Simulation summary

Formula, Symmetry, Functional, Density of states within about 0.2 eV of the Fermi level [states/eV per atom]
BaAlGe, I41md, DFT (PBE), 0.643